Calculated properties

CrHfN₂ (space group P6̄m2, no. 187) / DFT (PBEsol) / density ρ: 10.82 g cm⁻³ / average nearest-neighbor distance ⟨dNN⟩: 2.124 Å / unit-cell edge length a: 2.985 Å / unit-cell parameter c: 5.141 Å / mean distance between the chromium site and the 6 closest atoms: 2.098 Å
MoN₂Zr (space group P3̄m1, no. 164), P-3m1 order with 8% unlike pairs / DFT-LDA (remark: doubtful: it includes the strain energy of another functional's geometry) / ΔEf: -1.21 eV atom⁻¹
Ag₂BaTe₄Zr (space group Cmm2, no. 35), at 4 GPa / DFT (PBE) / average volume per atom: 30.8 Å³/atom
10H-SZn, +4.5% uniaxial strain along [0001] / DFT-LDA / computed minimum vertical band gap: 2.048 eV [experiment: unstrained SZn (sphalerite, F-43m): band gap = 3.7 eV (0 K)]